DFT (PBEsol) predicts that HfV$_2$TiO$_8$ (space group #35) has a cell volume per atom of 10.5 Å3/atom.
DFT (PBE) gives YAgOS (space group #119) (at a pressure of 4 GPa) a relative volume change of -4.590 %.
DFT (PBE) predicts that Pd$_2$Au$_3$ (space group #123) (remark: doubtful: it includes the strain energy of another functional's geometry) has a formation energy of -0.01 eV per atom.
CHGNet 0.3.0 (machine-learned potential) gives TiBiFe2O6 (space group R3) a stiffness matrix element C44 of 29.47 GPa, a Voigt-Reuss-Hill Poisson ratio ν$_{VRH}$ of 0.360, a polycrystalline longitudinal sound velocity of 4.963 km s⁻¹, an isotropic aggregate V$_S$ of 2.324 km s⁻¹ and a θ$_D$^el of 338.9 K.